{"compound": "tetragonal intermetallic YSc2Al", "space_group": "P4/mmm", "method": "r2SCAN meta-GGA", "maximum local magnetic moment [μ_B]": 0.43, "volume magnetization μ_0M [T]": 0.18, "absolute value of the spin polarization at E_F [%]": 29, "energetic preference for ferromagnetism over the lowest-lying alternative ordering [meV per magnetic atom]": 5}
{"compound": "(211) A15 Ti3Ir surface", "method": "r2SCAN meta-GGA", "E_surf [J/m2]": 2.08}
{"compound": "(101) tetragonal intermetallic Fe4Pt surface", "space_group": "I4/m", "method": "r2SCAN meta-GGA", "electron work function [eV]": 4.03}
{"compound": "Ti3NiC", "space_group": "Cmcm", "method": "r2SCAN meta-GGA", "shear modulus of elasticity [GPa]": 89, "E-modulus [GPa]": 227}
{"compound": "Sr2AuIn5", "space_group": "Cmcm", "system": "(112) surface", "method": "r2SCAN meta-GGA", "E_surf [J/m2]": 0.59}
{"compound": "rhombohedral YBi(BO3)2", "space_group": "R-3", "method": "r2SCAN meta-GGA", "bulk modulus [GPa]": 139}
{"compound": "monoclinic CuAlTeS", "space_group": "Cc", "method": "r2SCAN meta-GGA", "volumetric mass density [g/cm3]": 4.62, "decomposition energy (negative if stable) [meV atom⁻¹]": 45, "cohesive energy (E_coh) [eV atom⁻¹]": 3.83}
{"compound": "tetragonal magnesium cadmium telluride MgCdTe2", "space_group": "P-4m2", "method": "r2SCAN+rVV10", "formation energy per atom [eV atom⁻¹]": -0.77}
{"compound": "orthorhombic SiTe2", "space_group": "Ibam", "method": "rev-vdW-DF2", "mean atomic volume [Å³/atom]": 33.6}
{"compound": "monoclinic MgTeO4", "space_group": "P2/c", "method": "AFQMC on cohesion (against r2SCAN)", "change in cohesive energy on going from DFT to auxiliary-field QMC [eV atom⁻¹]": -0.05}
{"compound": "BaCaZr8(PO4)12", "space_group": "P-1", "method": "r2SCAN+rVV10", "total magnetic moment per atom [Bohr magnetons per atom]": 0.00}
{"compound": "orthorhombic Mg2AsN3", "space_group": "Cmc2_1", "method": "derived from diffusion Monte Carlo on cohesion (with LDA's fixed nodes) and from the RPA on formation and cohesion (on r2SCAN's orbitals)", "amount by which the random phase approximation underestimates the cohesive energy [eV atom⁻¹]": 0.16}
{"compound": "Ca2MnF6", "space_group": "P42/mnm", "method": "r2SCAN+U", "remark": "the magnetic order is undecided", "total magnetic moment per atom [Bohr magnetons per atom]": 0.56}
{"compound": "ZrTiC", "space_group": "Pmmn", "system": "(010) surface", "method": "r2SCAN meta-GGA", "electron work function [eV]": 3.69}
{"compound": "2H-MoSe2", "method": "r2SCAN+rVV10", "mean atomic volume [Å³/atom]": 20.9}
{"compound": "Fe7Ti5O18", "space_group": "P1", "system": "element: Fe", "method": "PBEsol+U+V (U and V by linear response)", "fundamental gap from Hubbard-corrected PBEsol (PBEsol+U+V) [eV]": 2.79}
{"compound": "(110) tetragonal yttrium zirconium nitride YZr2N3 surface", "space_group": "I4/mmm", "method": "r2SCAN meta-GGA", "E_surf [J/m2]": 1.34}
{"compound": "(10-12) AlB2-type ScB2 surface", "experimental value": "ScB2 (P6/mmm): work function 2.9 eV (Richardson constant 4.6, thermionic emission)", "method": "r2SCAN meta-GGA", "electron work function [eV]": 3.87}
{"compound": "tetragonal perovskite PbVO3", "method": "r2SCAN meta-GGA", "magnetisation μ_0M computed with the r²SCAN functional [T]": 0.00}
{"compound": "Sr2IrO5", "space_group": "Pna21", "method": "r2SCAN+rVV10", "bulk modulus [GPa]": 104}
{"compound": "tetragonal magnesium zinc phosphide MgZn2P2", "space_group": "P-4m2", "method": "r2SCAN meta-GGA", "volumetric mass density [g/cm3]": 3.70, "decomposition energy (negative if stable) [meV atom⁻¹]": 64, "cohesive energy (E_coh) [eV atom⁻¹]": 2.71}
{"compound": "γ′-Fe4N", "experimental value": "density 7.21 g/cm³ (roaldite, γ')", "method": "r2SCAN meta-GGA", "volumetric mass density [g/cm3]": 7.24, "decomposition energy (negative if stable) [meV atom⁻¹]": 21, "cohesive energy (E_coh) [eV atom⁻¹]": 4.75, "D(E_F) [per eV per atom]": 0.48}
{"compound": "rhombohedral tin oxide Sn2O3", "space_group": "R-3", "method": "r2SCAN+rVV10", "total magnetic moment per atom [Bohr magnetons per atom]": 0.00}
{"compound": "tetragonal intermetallic La2Rh2Sn", "space_group": "P4/mbm", "method": "r2SCAN meta-GGA", "total magnetic moment per atom [Bohr magnetons per atom]": 0.00}